First-principles data

formula  symmetry  functional  result
intermetallic Cu5Ag2  No. 139  r2SCAN meta-GGA  Cu 3d PDOS per atom integrated over occupied states 9.8; centroid of the occupied Cu 3d PDOS (E_F = 0) -2.89 eV; Ag 4d PDOS per atom integrated over occupied states 9.9; centroid of the occupied Ag 4d PDOS (E_F = 0) -5.01 eV
Ba3(BO3)As  No. 194  r2SCAN meta-GGA  As 4p PDOS per atom integrated over occupied states 4.9; barycentre of the filled part of the As 4p band referenced to the valence band edge E_v -0.63 eV; O 2p PDOS per atom integrated over occupied states 5.1; barycentre of the filled part of the O 2p band referenced to the valence band edge E_v -4.21 eV